Calculated properties

At the DFT (PBEsol) level, the mercury sulfide Hg₂S (space group Pn-3m, No. 224) shows a V/N of 35.6 Å^3/atom.
At the SevenNet-l3i5 (machine-learned potential) level, Al1 Ga2 N1 P2 (space group Imm2, No. 44) shows a B0 of 87 GPa.